Simulation summary

amorphous HfO2 with 6.7×10¹⁴ OH/cm², reaction O-H* + Hf(NEtMe)4 → O-Hf(NEtMe)3* + HNEtMe (Hf(NEtMe)4 = tetrakis(ethylmethylamido)hafnium) at a full inhibitor layer of (dimethylamino)trimethylsilane (bound by SiMe3(NMe2) + H* → SiC3H9* + C2H7N; 2.5 per nm²), 10 Pa gas pressure, 1.19 nm² cell / transition-state theory on optB88-vdW//r²SCAN+rVV10 (remark: not checked against measurements; a surface atom is drawn up, over an unknown barrier; from a constrained structure, not a true saddle; one patch of a glass that a learned potential made; other bonds change too; the top may be a constrained point on the way into the layer; with estimated vibrations) / common logarithm of the net per-site reaction rate in s⁻¹ at 150 °C, competition from other reactions ignored -10.2 / common logarithm of the net per-site reaction rate in s⁻¹ at 250 °C, competition from other reactions ignored -9.7 / common logarithm of the net per-site reaction rate in s⁻¹ at 350 °C, competition from other reactions ignored -9.3